Simulation summary

| Crystal | Space group | Case | Theory | Remark | T_N from exchange constants fitted to HSE06 energies of spin configurations [K] |
|---|---|---|---|---|---|
| Cu1 Ga2 O4 | P2$_1$/m | transition: Néel | HSE06 fit to orders, Monte Carlo | from a model that lacks a coupling along its rows | 18 |